## hafnium monosilicide/silicon(100) Schottky contact
r2SCAN results
interface energy: 1.82 J/m²

## thallium/F-terminated diamond(111) Schottky contact
r2SCAN results
interface energy: -5.38 J/m²

## titanium trialuminide/c-BN(110) Schottky contact
r2SCAN results
interface energy: 3.23 J/m²

## PdCoO2/SiGe(110) Schottky contact
r2SCAN results
interface energy: -3.62 J/m²